Computed values

monoclinic RbKAuAs (space group #11)
functional: GGA-PBEsol
remark: doubtful
static εr: 13

tetragonal BeCdSe2 (space group #115), in the unit cell of BeZnSe2
functional: GGA-PBEsol
static εr: 9

orthorhombic ZrGeO4 (space group #65)
functional: r²SCAN
static εr: 23

tetragonal HfSn3O8 (space group #115), ε_[001] = -0.5%, uniaxial
functional: GGA-PBEsol
static εr: 10

cubic NaYRuH6 (space group #216), ε_biax = -1.6% in the (111) plane
functional: r²SCAN
static εr: 11

monoclinic ordered Ga0.5Al0.5P (space group #8)
functional: r²SCAN
static εr: 10

monoclinic Mg2CdTeSe2 (space group #4)
functional: GGA-PBEsol
static εr: 9

K2CaIBr3 (space group Cm), +3% uniaxial strain along [010], other dimensions held
functional: GGA-PBEsol
static εr: 8

In2Al4P3As3 (space group P3m1)
functional: r²SCAN
static εr: 11

orthorhombic PbCd2S3 (space group #44)
functional: r²SCAN
static εr: 11

LiGaSeS (space group I212121)
functional: r²SCAN
static εr: 8

trigonal CsYTe2 (space group #164)
functional: GGA-PBEsol
static εr: 14

rhombohedral CaBi2ZrO6 (space group #146)
functional: r²SCAN
static εr: 32

ZnSe, ε_[110] = +0.75%, uniaxial
functional: r²SCAN
static εr: 10
measured: unstrained ZnSe (cubic, F-43m): static permittivity 9.1 (300 K)

NaMg2AlS4 (space group I-42m), -1.2% biaxial strain in the (100) plane
functional: GGA-PBEsol
static εr: 7

triclinic ordered Mg0.5Cd0.5GeP1.5As0.5 (space group #1), ε_[010] = +4.5%, uniaxial
functional: GGA-PBEsol
remark: doubtful
static εr: 15

tetragonal CsNaLiTaS4 (space group #82), at 2 GPa
functional: GGA-PBEsol
static εr: 8

α-Rb2Te (space group #62)
functional: r²SCAN
static εr: 8

monoclinic CsBeBrCl2 (space group #9), ε_[100] = +2.4%, uniaxial
functional: r²SCAN
static εr: 5

orthorhombic ordered In0.25Al0.75P (space group #25)
functional: r2SCAN+D3(BJ)-ATM
static εr: 10

K2TlAsCl6 (space group R3)
functional: GGA-PBEsol
static εr: 23

tetragonal ordered Mg0.5Cd0.5SiP2 (space group #82)
functional: GGA-PBEsol
static εr: 12

rhombohedral NaLaSe2 (space group #166)
functional: r2SCAN+D3(BJ)
static εr: 13

orthorhombic CsCaI3 (space group #63)
functional: r²SCAN
static εr: 6

orthorhombic ScGe2TaO6 (space group #38)
functional: GGA-PBEsol
static εr: 25

trigonal Sr3Ti2SnO9 (space group #164)
functional: r²SCAN
remark: doubtful: two programs disagree under PBEsol
static εr: 91

trigonal Mg3Zn3S5Se (space group #156)
functional: GGA-PBEsol
static εr: 8

AuAlO2 (space group Pna21)
functional: GGA-PBEsol
static εr: 8

rhombohedral Na2SrPbCl6 (space group #146), in the unit cell of Na2SrPbBr6
functional: GGA-PBEsol
static εr: 14

orthorhombic K2PdS2 (space group #36)
functional: GGA-PBEsol
static εr: 9

Ruddlesden-Popper Ba2SnO4 (space group #139), +1.6% biaxial strain in (001), no Poisson relaxation
functional: GGA-PBEsol
static εr: 24

tetragonal SrCu2SiS4 (space group #121), ε_biax = +1.2% in the (001) plane
functional: GGA-PBEsol
remark: doubtful
static εr: 11